## single adatom of Co on Cu(111) with one quarter of its top-layer sites taken by Ag
DFT (PBEsol) results
remark: the same calculation in r2SCAN+rVV10 missed its lab check on metal adatoms; the added element's arrangement is assumed
energy of adsorption from the free atom (negative for stable adsorption): -3.480 eV